| Crystal | Space group | System | Theory | Remark | Density of states within about 0.4 eV of the Fermi energy [states/eV per atom] |
|---|---|---|---|---|---|
| LaPdCu4 | R3m | neutral missing Pd atom, 24-atom simulation cell | GGA-PBE | doubtful | 0.447 |
| δ-MoN | P63mc | neutral N interstitial, 32-atom cell | GGA-PBE | - | 0.430 |
| SrGa2H2 | P-3m1 | Sr-site Ta, 1 in every 8 substituted | GGA-PBE | - | 0.169 |
| LiRhAl2 | Fm-3m | neutral Rh vacancy, 32-atom cell | LAK | - | 0.336 |